DFT results

formula & space group & system & functional & remark & result \\
\hline
ZnHg3Se2STe & Pm & - & PET-OMat-S (machine-learned potential) & - & shear modulus (Hill average) 14.20 GPa; Young's modulus (Hill average) 38.36 GPa; highest zone-centre vibration of the computed cell 261.2 cm⁻¹; energy of mixing from Hg4Se2STe and Zn4Se2STe in the Pm structure 7.963 meV/atom; Poisson's ratio (Hill average) 0.351; longitudinal speed of sound in a polycrystal 2.979 km/s \\
GaSr2Si & C2 & - & GGA-PBEsol & - & density of states within about 0.4 eV of the Fermi level 0.503 states/eV per atom; highest zone-centre vibration of the computed cell 261.9 cm⁻¹ \\
CuSrAs & P-6m2 & - & r²SCAN+D3(BJ) & - & density of states within about 0.4 eV of the Fermi level 0.196 states/eV per atom \\
AuK2F & R-3m & - & r²SCAN-L & - & mean electron mass 0.51 m_e \\
Sr2As & I4/mmm & - & HSEsol & - & calculated band gap 0.00 eV \\
AlNi2Pd & P4/mmm & at 2.5 GPa & HSE12 & doubtful: the cell isn't fully relaxed & density of states within about 0.2 eV of the Fermi level 0.232 states/eV per atom; spin polarisation near the Fermi level -30.37 %; largest spin moment on one atom 0.559 μB \\
Al3CuPdNiZr3 & P-6 & - & GGA-PBEsol & - & energy of formation -0.64 eV/atom \\
InHgI & F-43m & - & B1WC & - & calculated band gap 2.25 eV \\